Calculated properties

Crystal, Symmetry, System, Method, Result
InMg₂Pd₉, P4/mmm, "Sn_In defect, 1 out of 4", r2SCAN meta-GGA, density of states within about 0.4 eV of the Fermi level 0.780 states/eV per atom
δ-HfN, -, -, r2SCAN meta-GGA, density of states within about 0.4 eV of the Fermi level 0.284 states/eV per atom
InLa₂Pt₃Zn₄, P-4m2, "Pt_Zn⁰ defect (site 2 of 3), 30 atoms per supercell", GGA-PBEsol, density of states within about 0.4 eV of the Fermi level 0.518 states/eV per atom
Mn2B, I4/mcm, -, r2SCAN-L, density of states within about 0.4 eV of the Fermi level 0.989 states/eV per atom
Fe2CoGe, F-43m, "Sc substituting for Fe (next to 4 Fe and 4 Ge), 1 in 16", GGA-PBEsol, density of states within about 0.4 eV of the Fermi level 0.670 states/eV per atom; spin polarisation near the Fermi level -21.69 %; net spin moment of the cell 39.82 μB; largest spin moment on one atom 2.675 μB
ScRh2Ni, P4/mmm, "Fe substituting for Rh, 1 in 16", GGA-PBEsol, density of states within about 0.4 eV of the Fermi level 1.067 states/eV per atom; spin polarisation near the Fermi level -0.83 %; net spin moment of the cell 3.386 μB; largest spin moment on one atom 2.708 μB
Bi₂Pd₃S₂, I2₁3, "Pdᵢ⁰ defect, 28 atoms per supercell", HSEsol, density of states within about 0.4 eV of the Fermi level 0.215 states/eV per atom
Ga₅IrTi, P4/mmm, "Si_Ga defect (11-fold site), doped with 20% silicon", r2SCAN+D3(BJ)-ATM+SOC, density of states within about 0.4 eV of the Fermi level 0.434 states/eV per atom
L12 Ni₃Sn, -, "Hf_Sn defect, 1 out of 8", SCAN+rVV10, density of states within about 0.4 eV of the Fermi level 0.748 states/eV per atom
Al₈CuPt₂Ru, P422, -, LAK, density of states within about 0.4 eV of the Fermi level 0.388 states/eV per atom
VMo2NbS8, Cm, "neutral S vacancy (site 8 of 8), 24-atom cell", rVV10, density of states within about 0.4 eV of the Fermi level 0.482 states/eV per atom
C₅Hf₂Nb₂Ti, R3m, "V_Hf⁰ defect (site 2 of 2), 40 atoms per supercell", GGA-PBEsol, density of states within about 0.4 eV of the Fermi level 0.248 states/eV per atom